First-principles data

Q: What does LDA give for MgTe (Fm-3m)?
A: The median energy of the optical transitions is 4.244 eV.

Q: What does EAM (force field) give for Pt₄CoNi (P4/nmm) (2 + 2 superlattice)?
A: The volume is 13.5 Å³/atom.

Task: estimate the LDA result for 3R-NbS₂ (R3m).
Answer: density of states within about 0.4 eV of the Fermi level 0.706 states/eV per atom

Q: What does MS2 give for CuInSe2 (P-4m2)?
A: The energy of formation is -0.39 eV/atom.
Experimentally, CuInSe2 (I-42d) has a formation enthalpy of -200 kJ/mol.

Q: What does HSE06 give for TiV₃ (P4/nmm)?
A: The theoretical band gap is 0.00 eV.

Task: estimate the r2SCAN result for an ultrathin sheet of GeP (two layers, parallel, P over a deeper P).
Answer: ionization energy 5.51 eV

Q: What does PET-MAD-S 1.6 (machine-learned potential) give for Pd₄AgAuSn₂ (P4/nmm) (2 + 2 superlattice)?
A: The volume is 17.0 Å³/atom.

Q: What does r2SCAN give for Mo₄C₃ (R3̄m)?
A: The energy of formation is 0.00 eV/atom.